DFT results

Task: estimate the r²SCAN result for TaMoS3Se (space group P3m1, no. 156).
Answer: N(E) within ~0.2 eV of EF 0.406 states/eV per atom

Q: What does PBEsol give for Ti2Si3C5 (space group R3m) (-0.8% uniaxial strain along [1-100])?
A: The ΔE vs. the undeformed cell is 0.744 meV atom⁻¹ and the tension-positive uniaxial stress is -2.566 GPa.

Q: What does PBEsol give for SnGe2SiO8 (space group P3m1, no. 156)?
A: The a-axis lattice constant is 5.678 angstrom, the unit-cell edge length c is 9.299 angstrom, the crystal density is 2.686 g/cm^3 and the average distance from each atom to its closest neighbor is 1.691 angstrom.

Task: estimate the PBE result for La2TiScO6 (space group P4/mmm, no. 123).
Answer: V/N 13.0 Å³/atom

Q: What does LDA give for LaAgO2 (space group R-3m) (+1% uniaxial strain along [0001])?
A: The wavenumber of the lowest-lying optical phonon at the Brillouin zone centre (negative if imaginary) is 87.24 1/cm.

Q: What does AM05 give for L12 NiPt3?
A: The V/N is 13.9 Å³/atom.

Task: estimate the PBE+D3 result for rock-salt lanthanum phosphide (+2.4% shear, axes [110] and [001]).
Answer: calculated band gap 0.00 eV

Q: What does PBEsol give for cubic CaTiO3 (space group Pm-3m) (at 2.5 GPa)?
A: The a-axis lattice constant is 3.822 angstrom, the crystal density is 4.044 g/cm^3 and the average distance from each atom to its closest neighbor is 2.069 angstrom.
Measurements on CaTiO3 (cubic perovskite, Pm-3m) at ambient pressure find a = 3.897 Å. Measurements on CaTiO3 (perovskite, Pnma) at ambient pressure find a density of 3.98 g/cm³.

Task: estimate the PBEsol result for Na2ZnBr4 (space group Pnma, no. 62) (+0.8% equibiaxial strain in (001)).
Answer: calculated smallest valence-to-conduction band gap at the same k-point 3.732 eV

Task: estimate the PBE result for fcc palladium.
Answer: compression modulus 168 GPa
Experimentally, Pd (Fm-3m) has a bulk modulus of 180.8 GPa (298 K, isothermal).

Task: estimate the PBEsol result for Cs2CdSnBr5Cl (space group Amm2, no. 38) (6 GPa).
Answer: a-axis lattice constant 5.364 angstrom, length of lattice vector b 10.65 angstrom, unit-cell edge length c 10.43 angstrom, crystal density 5.195 g/cm^3, average distance from each atom to its closest neighbor 2.804 angstrom and minimum first-shell distance around Cl 2.494 angstrom

Q: What does PBEsol give for TaNbO5 (space group P2/m, no. 10) (-1.5% equibiaxial strain in (100))?
A: The V/N is 16.8 Å³/atom.